Simulation summary

Task: estimate the RPBE ΔSCF on r2SCAN+rVV10 geometries result for a surface Ir atom (bonded to 9 Ir, and to I of the adsorbate; level with the adsorbate-free surface's top heavy atom; one of 3 alike) beside intact adsorbed HfI4 on clean Ir(111) (areal coverage of 0.98 per square nanometer) (remark: its lab check passed, but had no case like this; partly dissociated, with a bond stretched by over 18%; at best metastable, as a reacted form is lower).
Answer: core-level Ir 4f7/2 binding energy (from the Fermi level, calibrated to one measured line) 60.41 eV and core-level Ir 4f7/2 binding-energy shift (relative to the substrate's own line) -0.40 eV